Relaxed structures from a DFT study of the reaction CH3* + H* → CH4(g) (recombinative desorption) at two bonded surface atoms (Al-CH3 and As-H) on otherwise clean GaAs(110)

They can include metastable forms and reference structures, such as a clean host or a free molecule. Learned potentials proposed many of the starting structures, and made any amorphous part.

A slab (AlAs30CGa29H16), relaxed in r2SCAN+rVV10 with the first 24 atoms held:
77
Lattice="11.9806 0 0 0 11.2954 0 0 0 25" pbc="T T F"
H 0 0.529 6.033
H 3.994 0.529 6.033
H 7.987 0.529 6.033
H 1.997 3.73 6
H 5.99 3.73 6
H 9.984 3.73 6
H 0 6.176 6.033
H 3.994 6.176 6.033
H 7.987 6.176 6.033
H 1.997 9.378 6
H 5.99 9.378 6
H 9.984 9.378 6
As 0 1.412 7.282
As 3.994 1.412 7.282
As 7.987 1.412 7.282
Ga 1.997 2.824 7.282
Ga 5.99 2.824 7.282
Ga 9.984 2.824 7.282
As 0 7.06 7.282
As 3.994 7.06 7.282
As 7.987 7.06 7.282
Ga 1.997 8.472 7.282
Ga 5.99 8.472 7.282
Ga 9.984 8.472 7.282
Ga 4.005 5.573 9.243
Ga 7.982 5.57 9.239
Ga 11.976 5.57 9.238
Ga 0 11.218 9.242
Ga 3.995 11.216 9.228
Ga 7.985 11.225 9.243
As 1.998 4.169 9.286
As 5.992 4.151 9.306
As 9.982 4.159 9.295
As 1.997 9.805 9.295
As 5.993 9.805 9.295
As 9.981 9.81 9.289
As 3.999 1.337 11.228
Ga 1.989 2.739 11.246
As 7.985 1.323 11.262
As 11.975 1.322 11.264
Ga 9.976 2.747 11.271
Ga 6.004 2.756 11.305
As 3.999 6.953 11.276
As 7.993 6.955 11.267
As 11.971 6.962 11.258
Ga 1.996 8.368 11.255
Ga 5.998 8.375 11.259
Ga 9.98 8.391 11.256
As 1.994 4.203 13.226
As 1.987 9.817 13.245
As 9.966 9.835 13.239
Ga 4.003 11.185 13.202
As 6.003 4.105 13.332
As 9.97 4.157 13.284
Ga 4.051 5.575 13.343
Ga 7.957 5.579 13.328
Ga 11.956 5.597 13.319
As 6.016 9.82 13.251
Ga 11.971 11.237 13.316
Ga 7.982 11.294 13.348
Ga 1.829 2.409 14.797
Ga 1.995 7.98 14.805
Ga 5.995 7.988 14.82
Ga 9.983 8.007 14.802
Ga 9.945 2.316 14.865
As 4.027 1.425 15.13
Al 6.177 2.763 15.42
As 7.995 1.105 15.509
As 11.951 1.118 15.509
As 3.991 6.813 15.486
As 7.997 6.813 15.477
As 11.974 6.807 15.473
H 3.799 0.455 16.264
C 6.004 3.757 17.093
H 5.114 4.391 17.114
H 6.871 4.399 17.272
H 5.936 3.055 17.93

A slab (AlAs30Ga29H12), relaxed in r2SCAN+rVV10 with the first 24 atoms held:
72
Lattice="11.9806 0 0 0 11.2954 0 0 0 25" pbc="T T F"
H 0 0.529 6.033
H 3.994 0.529 6.033
H 7.987 0.529 6.033
H 1.997 3.73 6
H 5.99 3.73 6
H 9.984 3.73 6
H 0 6.176 6.033
H 3.994 6.176 6.033
H 7.987 6.176 6.033
H 1.997 9.378 6
H 5.99 9.378 6
H 9.984 9.378 6
As 0 1.412 7.282
As 3.994 1.412 7.282
As 7.987 1.412 7.282
Ga 1.997 2.824 7.282
Ga 5.99 2.824 7.282
Ga 9.984 2.824 7.282
As 0 7.06 7.282
As 3.994 7.06 7.282
As 7.987 7.06 7.282
Ga 1.997 8.472 7.282
Ga 5.99 8.472 7.282
Ga 9.984 8.472 7.282
Ga 0 5.573 9.242
Ga 3.993 5.573 9.242
Ga 7.988 5.573 9.242
Ga 0 11.222 9.242
Ga 3.994 11.222 9.242
Ga 7.987 11.222 9.242
As 1.997 4.161 9.292
As 5.99 4.162 9.292
As 9.984 4.161 9.292
As 1.997 9.809 9.292
As 5.99 9.809 9.292
As 9.984 9.809 9.292
As 0 1.316 11.268
As 3.994 1.316 11.268
As 7.987 1.316 11.267
Ga 1.997 2.738 11.261
Ga 5.99 2.741 11.261
Ga 9.984 2.738 11.261
As 0 6.963 11.267
As 3.993 6.964 11.266
As 7.988 6.964 11.266
Ga 1.996 8.387 11.26
Ga 5.99 8.386 11.259
Ga 9.985 8.387 11.26
As 1.997 4.172 13.256
As 5.99 4.171 13.263
As 9.984 4.172 13.256
Ga 0 5.593 13.332
Ga 3.994 5.594 13.328
Ga 7.988 5.594 13.328
As 1.998 9.821 13.254
As 5.991 9.819 13.255
As 9.983 9.821 13.254
Ga 0 11.241 13.333
Ga 3.995 11.242 13.335
Ga 7.986 11.242 13.335
Ga 1.996 2.341 14.826
Al 5.99 2.332 14.826
Ga 9.985 2.341 14.827
Ga 1.997 7.99 14.822
Ga 5.99 7.988 14.823
Ga 9.984 7.99 14.821
As 3.988 1.148 15.492
As 7.993 1.148 15.492
As 0 1.152 15.49
As 0 6.8 15.487
As 3.993 6.798 15.486
As 7.987 6.798 15.486
